Simulation summary

We ran HISS on rhombohedral Mg2Pb2S5Sn (R3m, #160) and found that its mean atomic volume is 22 A^3/atom.
We ran DFT-PBEsol on orthorhombic Ni2SiY2 (Immm, #71) and found that its lowest optical phonon frequency at Γ (imaginary shown as negative) is 135.7 cm-1, its e-ph coupling constant is 0.524 and its electron mean free path (EMFP) at 300 K is 3.139 nm.